Computed values

| Compound | Symmetry | System | Method | Valence band maximum below the vacuum level [eV] |
|---|---|---|---|---|
| trigonal ordered Cd0.25Hg0.5Zn0.25S | P3m1, trigonal | (11-20) surface, 4.0 Å film | r²SCAN+rVV10 | 6.00 |
| Cs5AgBr4 | I4/mmm | (110) surface, 3.6 Å film | HSE06 | 3.71 |
| α-tin | Fd-3m, cubic | (311) surface, 5.9 Å film, hydrogen-capped | LDA | 5.03 |
| monoclinic tellurium trioxide | C2/m, monoclinic | nanosheet, 3 layers | rVV10 | 9.19 |
| tetragonal ordered CdSn0.5Si0.5P2 | I-4, tetragonal | (100) surface, 5.8 Å film | MS1 | 4.85 |
| Cu2CdSiS4 | I-42m | (100) surface, 13.5 Å film | SCAN+rVV10 | 6.10 |
| tetragonal InBN2 | I-42d, tetragonal | (110) surface, 4.8 Å film | PBEsol | 4.74 |
| trigonal BaBi2O6 | P-31m, trigonal | (10-11) surface, 14.8 Å film | r2SCAN | 6.93 |
| MoSTe | - | W substituting for Mo (8-fold site) in a sheet, 1 in 12 | r²SCAN+rVV10 | 5.34 |
| ZrGe2O6 | P-31m | (10-11) surface, 12.4 Å film | LDA | 7.40 |
| tetragonal ordered Hg0.75Zn0.25Se | I-42m, tetragonal | (100) surface, 15.0 Å film | PBEsol | 5.93 |
| monoclinic ordered ZnS0.4Se0.2Te0.4 | Cm, monoclinic | (010) surface, 4.0 Å film | r2SCAN | 5.99 |